DFT results

[r²SCAN] B3 K1 Na2 O6 (#15): static dielectric constant = 7.7
[r2SCAN+rVV10] K2Be3As3 (P-62m): density = 2.75 g/cm³, energy above competing phases = 164 meV/atom, cohesive energy = 3.15 eV/atom, states at Fermi level = 0.47 per eV per atom
[r²SCAN] Li2 Rb2 Te4 Zr1 (#12): density = 4.54 g/cm³, energy above competing phases = -4 meV/atom, cohesive energy = 3.38 eV/atom
[GGA-PBEsol] Mg8Mo5Pd7 (P4/mmm), wavelength: 633, thickness: 10: mean absorption of a small sphere in water from 400 to 700 nm = 18.0 μm² per μm³, mean absorption of a small sphere in water from 700 to 1350 nm = 3.9 μm² per μm³, mean ε2 of the transitions between bands from 800 to 2500 nm = 44.1
[a learned potential, which relaxed it where DFT didn't] Br2 La2 Si1 (#11): volume, as a learned potential alone relaxes it = 28.07 Å³ per atom, formation energy, as a learned potential alone relaxes it = -1.582 eV per atom, energy above rivals, as a learned potential alone relaxes it = 31 meV per atom
[r²SCAN] B3 Dy2 Na3 O9 (#5) (remark: 4f moments left out): magnetic moment = 0.00 μB/atom
[GGA-PBEsol] Mg1 Ru1 Sc2 (#123): resistivity at 300 K = 16.1 μΩ cm
[r²SCAN] NbFe2Ir5 (I4/mmm): computed band gap = 0.00 eV
[optB86b-vdW] KNbOBr4 (C2): magnetic moment = 0.00 μB/atom
[r²SCAN] NaBO2 (R-3c), window: 1100 1550: strongest Raman line between 1100 and 1550 cm⁻¹ = 1475 cm⁻¹, scattering efficiency of the strongest Raman line between 1100 and 1550 cm⁻¹ = 0.5 10⁻⁹ per cm and steradian, scattering efficiency of all the Raman lines between 1100 and 1550 cm⁻¹, longitudinal ones aside = 0.6 10⁻⁹ per cm and steradian, share of the strongest Raman line between 1100 and 1550 cm⁻¹ in the spectrum's area = 1 %, highest vibration at Γ, without the longitudinal shift = 1582 cm⁻¹
[r²SCAN] NaHoTi2O6 (Pmc21) (remark: without LO-TO splitting): highest zone-center phonon = 820 cm-1
[r²SCAN] Cs1 N6 Rb1 (#166): density = 2.45 g/cm³, energy above competing phases = 32 meV/atom, cohesive energy = 3.93 eV/atom
[r2SCAN+rVV10] Ag1 Bi2 Cl1 S3 (#11): field gradient Vzz at Cl = -5.27 10²¹ V/m², asymmetry η of the gradient at Cl = 0.72, quadrupole resonance frequency of ³⁵Cl = 5.63 MHz, quadrupole coupling of ³⁵Cl = 10.41 MHz
[HSE] ThSn2O6 (P-31m): computed least direct gap = 5.19 eV
[vdW-DF3-opt2] Ge4 Pb1 Se5 (#156): density = 6.09 g/cm³, energy above competing phases = 38 meV/atom
[vdW-DF3-opt2] Ge1 I2 La2 (#166): magnetic moment = 0.00 μB/atom